Calculated properties

HSE06 on r²SCAN geometries predicts that an O atom (bonded to 2 Ga and 1 Zn; 3.64 Å from the defect) at interstitial H (charge +1; as a hydroxyl; nearest metals Ga at 2.5 Å, Zn at 2.5 Å, Zn at 2.9 Å, In at 3.1 Å and In at 3.4 Å) in reduced-density amorphous InGaZnO4 (ρ = 5.24 g cm⁻³) (remark: such values missed their lab check; a learned potential made the glass) has a quadrupole coupling C_Q of ¹⁷O of 3.75 MHz.